compound & symmetry & functional & result \\
\hline
C21H14ClNO & P-1 & r2SCAN+rVV10 & field gradient Vzz (O) -14.2 ×10²¹ V/m²; field gradient's asymmetry (O) 0.24; quadrupole coupling size (O) 8.81 MHz; highest NQR line (O) 2.61 MHz; field gradient Vzz (N) -8.04 ×10²¹ V/m²; field gradient's asymmetry (N) 0.13 \\
Al1 Au1 Sn1 & C2/m & r²SCAN & field gradient Vzz (Al) -1.44 ×10²¹ V/m²; field gradient's asymmetry (Al) 0.58; quadrupole coupling size (Al) 5.11 MHz; highest NQR line (Al) 1.45 MHz; field gradient Vzz (Sn) -1.49 ×10²¹ V/m²; field gradient's asymmetry (Sn) 0.21 \\
C10H17NO3S & P-1 & r2SCAN+rVV10 & field gradient Vzz (N) 2.04 ×10²¹ V/m²; field gradient's asymmetry (N) 0.18; quadrupole coupling size (N) 1.01 MHz; highest NQR line (N) 0.803 MHz; field gradient Vzz (S) -0.89 ×10²¹ V/m²; field gradient's asymmetry (S) 0.08 \\
Ba1 Ga2 Pt2 & Fddd & r²SCAN & field gradient Vzz (Ba) 10.5 ×10²¹ V/m²; field gradient's asymmetry (Ba) 0.53; quadrupole coupling size (Ba) 59.7 MHz; highest NQR line (Ba) 31.2 MHz; field gradient Vzz (Ga) -11.3 ×10²¹ V/m²; field gradient's asymmetry (Ga) 0.66 \\
Co1 Ga3 La3 Si2 & P-62m & r²SCAN & field gradient Vzz (Si) -5.46 ×10²¹ V/m²; field gradient's asymmetry (Si) 0.00 \\
CsK2Ga9 & I-4m2 & r²SCAN & field gradient Vzz (Cs) -7.00 ×10²¹ V/m²; field gradient's asymmetry (Cs) 0.00; quadrupole coupling size (Cs) 0.581 MHz; highest NQR line (Cs) 0.124 MHz; field gradient Vzz (K) -1.63 ×10²¹ V/m²; field gradient's asymmetry (K) 0.28 \\
Bi1 In3 Mg12 & P4/mmm & r²SCAN & field gradient Vzz (Bi) 5.32 ×10²¹ V/m²; field gradient's asymmetry (Bi) 0.00; quadrupole coupling size (Bi) 54.3 MHz; highest NQR line (Bi) 9.05 MHz \\
Ag1 B2 Ca2 Rh5 & P4/mbm & r²SCAN & field gradient Vzz (Ca) 4.70 ×10²¹ V/m²; field gradient's asymmetry (Ca) 0.44; quadrupole coupling size (Ca) 4.63 MHz; highest NQR line (Ca) 0.973 MHz; field gradient Vzz (Ag) -3.85 ×10²¹ V/m²; field gradient's asymmetry (Ag) 0.00 \\
Al6 Ba2 Ga1 Pd1 & R-3m & r²SCAN & field gradient Vzz (Ba) -9.40 ×10²¹ V/m²; field gradient's asymmetry (Ba) 0.02; quadrupole coupling size (Ba) 53.6 MHz; highest NQR line (Ba) 26.8 MHz; field gradient Vzz (Pd) -0.32 ×10²¹ V/m²; field gradient's asymmetry (Pd) 0.19 \\
C8H28Cu2N12O6S6 & P-1 & r2SCAN+rVV10 & field gradient Vzz (Cu) 1.63 ×10²¹ V/m²; field gradient's asymmetry (Cu) 0.68; quadrupole coupling size (Cu) 8.65 MHz; highest NQR line (Cu) 4.65 MHz \\
Al1 B3 O7 Sr1 & Cmme & r²SCAN & field gradient Vzz (Sr) 9.65 ×10²¹ V/m²; field gradient's asymmetry (Sr) 0.55; quadrupole coupling size (Sr) 71.2 MHz; highest NQR line (Sr) 11.6 MHz; field gradient Vzz (Al) -4.17 ×10²¹ V/m²; field gradient's asymmetry (Al) 0.44 \\
Ba3CaLa2Cu6O13 & Cm & r2SCAN+U & field gradient Vzz (Ca) -1.21 ×10²¹ V/m²; field gradient's asymmetry (Ca) 0.03; quadrupole coupling size (Ca) 1.19 MHz; highest NQR line (Ca) 0.255 MHz \\
LaRhIrSnP & P4/nmm & r²SCAN & field gradient Vzz (Sn) -12.7 ×10²¹ V/m²; field gradient's asymmetry (Sn) 0.00; field gradient Vzz (P) -3.52 ×10²¹ V/m²; field gradient's asymmetry (P) 0.00 \\
Ac1 Cr1 O6 U1 & P-31c & r2SCAN+U & field gradient Vzz (O) 2.96 ×10²¹ V/m²; field gradient's asymmetry (O) 0.59; quadrupole coupling size (O) 1.83 MHz; highest NQR line (O) 0.519 MHz \\
Au1 Fr1 Ga1 & Cmce & r²SCAN & field gradient Vzz (Fr) -9.93 ×10²¹ V/m²; field gradient's asymmetry (Fr) 0.17; field gradient Vzz (Ga) 12.0 ×10²¹ V/m²; field gradient's asymmetry (Ga) 0.89; quadrupole coupling size (Ga) 49.7 MHz; highest NQR line (Ga) 27.9 MHz \\
As1 O3 Sc1 & C2/c & r²SCAN & field gradient Vzz (As) -26.6 ×10²¹ V/m²; field gradient's asymmetry (As) 0.31; quadrupole coupling size (As) 200 MHz; highest NQR line (As) 102 MHz \\